Computed values

PET-OMAD gives LiInS2 (space group Pmc21) a MLIP-predicted thermal pressure coefficient αK_T at 300 K of 1.03 MPa/K.